Q: What does HISS give for AgAl2LiSe4 (I-4)?
A: The lowest zone-center optical phonon frequency (negative if imaginary) is 54.04 cm^-1.

Q: What does MACE-MPA-0 (machine-learned potential) give for AlMnNb (P6_3/mmc)?
A: The volume is 15.2 A^3/atom.

Task: estimate the HSE06 result for copper zinc silicon selenide (Cu2ZnSiSe4) (Pmn2_1) (ε_biax = +2% in the (010) plane, all other strains zero).
Answer: calculated band gap 1.55 eV
In the lab, unstrained Cu2ZnSiSe4 (wurtz-stannite, Pmn21) shows a band gap of 2.2 eV (indirect, E parallel to c, extrapolated to 0 K).

Q: What does r²SCAN give for Bi2CuZr6 (P-62m)?
A: The lowest zone-center optical phonon frequency (negative if imaginary) is 79.38 cm^-1.